Computed values

* CH3OH(ads) → CH2OH(ads) + H(ads) on Ru(10-15) at a C2H5 precoverage of 5.9 nm⁻², slab cell with a surface area of 1.35 nm²: harmonic transition-state theory on r2SCAN+rVV10//rev-vdW-DF2 (remark: the same calculation in rev-vdW-DF2 missed its lab check on clean surfaces' barriers; the layer rearranges into a higher form than its reference, and a lower one may exist; the layer rearranges into a lower form than its reference; the layer has a lower arrangement that the search missed; the barrier may be too high, as the path starts above the reactants' lowest state; the search may have missed a lower arrangement of the layer) common logarithm of the rate constant of the back reaction in s⁻¹ per site, at 300 °C and unit coverages 2.8